[r2SCAN] monoclinic HfO2 (P21/c), C on O's site next to C on O's site, in its lowest form at each charge (remark: the supercell may bias an open shell's anisotropy; not checked against measurements): ∂E^f/∂ε_biax, (001) plane, tensile ε > 0, q = +1, EF = VBM = -62 meV/%, strain coefficient of the formation energy for uniaxial stress along [100], tension positive, charge state q = +1, EF = VBM = -44 meV/%
[DD-r²SCAN] beta-Si3N4, native N interstitial, ground-state configuration in each charge state (remark: the supercell may bias an open shell's anisotropy; not checked against measurements): biaxial strain coefficient of the formation energy, (001) plane, tensile strain positive, charge state q = 0 = -436 meV/%, strain derivative of the defect formation energy for uniaxial stress along [100] (tensile strain positive), charge state 0, minimum over defect orientations = -210 meV/%, dE_f/dε for uniaxial stress ∥ [100] (ε > 0 in tension, q = 0, max. over orientations) = -21 meV/%
[DD-r²SCAN] α-Al2O3 (R-3c), interstitial Ru, in its lowest form at each charge (remark: the supercell may bias an open shell's anisotropy; not checked against measurements): ∂E^f/∂ε_biax, (001) plane, tensile ε > 0, q = +1, EF = VBM = -277 meV/%, strain sensitivity of the defect formation energy under [100] uniaxial tensile stress, signed minimum over orientations (q = +1, Fermi level at VBM) = -121 meV/%, maximum strain derivative of the defect formation energy over orientations, uniaxial tension along [100], charge state +1, Fermi level at the VBM = -80 meV/%
[HSE06] InGaZnO4 (P2/m), Cr on the Ga site, ordered cation arrangement, most stable geometry at each charge q (remark: the supercell may bias an open shell's anisotropy; not checked against measurements): ∂E^f/∂ε_biax, (001) plane, tensile ε > 0, q = +1, EF = VBM = 61 meV/%, strain coefficient of the formation energy for uniaxial stress along [100], tension positive, charge state q = +1, EF = VBM = 10 meV/%
[DD-r²SCAN] monoclinic Ga2O3, pair made of Li on the Ga site and N on the O site, ground-state configuration in each charge state (remark: the supercell may bias an open shell's anisotropy; not checked against measurements): ∂E^f/∂ε_biax, (001) plane, tensile ε > 0, q = +2, EF = VBM = -127 meV/%, strain coefficient of the formation energy for uniaxial stress along [100], tension positive, charge state q = +2, EF = VBM = -68 meV/%